DFT results

PBEsol+D3 predicts that the (001) face of AgCuO2 (space group #14) (7.2-Å-thick slab) has an E_vac − EF of 5.62 eV.
rev-vdW-DF2 predicts that the (11-20) face of BaSrPdGa (space group #160) (6.7-Å-thick slab) has an E_vac − EF of 2.88 eV.
DFT (LDA) predicts that the (001) face of Pb8Te (space group #139) (7.5-Å-thick slab) (remark: doubtful) has an E_vac − EF of 4.14 eV.
rev-vdW-DF2 predicts that a (100) slab of LaIrAl3 (≈9-Å-thick layer) has an E_vac − EF of 3.94 eV.
r2SCAN+SOC predicts that the (10-10) surface of ZrRuAl (space group P-62m) (14.7 Å film) has an E_vac − EF of 3.89 eV.
DFT-r2SCAN gives the (100) face of Pt5Au4 (space group #139) (8.5-Å-thick slab) an E_vac − EF of 5.20 eV.
rev-vdW-DF2 predicts that the (101) face of La3W2N6 (space group #139) (3.9-Å-thick slab) has an E_vac − EF of 2.64 eV.
DFT (LDA) gives the (110) face of Ge3Te4 (space group #12) (11.4-Å-thick slab) an E_vac − EF of 5.03 eV.
DFT-PBEsol gives the (10-11) face of Ca4Ga2Al (space group #166) (8.7-Å-thick slab) an E_vac − EF of 2.87 eV.
r2SCAN+SOC gives the (100) face of PtAuCuIn (space group #119) (4.0-Å-thick slab) (remark: doubtful) an E_vac − EF of 4.49 eV.
DFT-HSE06 gives a (11-20) slab of CaCu2Al (ca. 10 Å thick, outermost aluminum exchanged for tin) an E_vac − EF of 3.98 eV.
HISS predicts that the (10-10) surface of Hf4In2BN (space group P-3m1) (11.5 Å film) has an E_vac − EF of 3.79 eV.